Calculated properties

Within r2SCAN+rVV10, monoclinic Mn2TeSe3 (Pm, monoclinic) is found to have a per-atom electron population of the occupied Mn(3d) states of 5.4, a barycentre of the filled part of the Mn 3d band referenced to the Fermi energy of -3.53 eV, a per-atom electron population of the occupied Te(5s) states of 1.9, a barycentre of the filled part of the Te 5s band referenced to the Fermi energy of -11.41 eV, a per-atom electron population of the occupied Te(5p) states of 4.2 and a barycentre of the filled part of the Te 5p band referenced to the Fermi energy of -2.99 eV.
orthorhombic Pd3Ca2 (Immm, orthorhombic) was studied in r²SCAN, where its per-atom electron population of the occupied Pd(4d) states equals 9.6 and its barycentre of the filled part of the Pd 4d band referenced to the Fermi energy equals -2.73 eV.